compound	system	method	remark	¹¹⁵In quadrupolar coupling constant C_Q [MHz]
amorphous InGaZnO4	In atom (bonded to 6 O at 2.07 to 2.38 Å), defect-free, quenched sample 8	HSE06 on r2SCAN geometries	such values missed their lab check, which had only other elements; a learned potential made the glass	-261